First-principles data

| Compound | System | Functional | Remark | Isotropic component of the ⁹¹Zr hyperfine tensor [MHz] |
|---|---|---|---|---|
| monoclinic ZrO2 | Ba_Zr center, charge -1, spin 1/2, about C1 symmetry, nucleus: Zr with 7 O at 2.02 to 2.35 Å, 2.14 Å from the atom with the most spin | HSE06 | this charge is never the stable one; the isotropic part is numerically unsure by about 3 MHz; the isotropic part lacks core polarization | 0.40 |